rVV10 gives chalcopyrite ZnSnP2 an aggregate shear modulus of 37.7 GPa, a Young's modulus (isotropic average) of 94.7 GPa, an isotropic Poisson ratio ν of 0.255, an elastic stiffness constant C11 of 97.5 GPa, an elastic stiffness constant C12 of 48.0 GPa and an elastic stiffness constant C13 of 47.5 GPa.
PBE0 gives hauerite (MnS2) [#205] an aggregate shear modulus of 36.8 GPa, a Young's modulus (isotropic average) of 93.3 GPa, an isotropic Poisson ratio ν of 0.267, an elastic stiffness constant C11 of 118 GPa, an elastic stiffness constant C12 of 40.8 GPa and an elastic stiffness constant C13 of 40.8 GPa.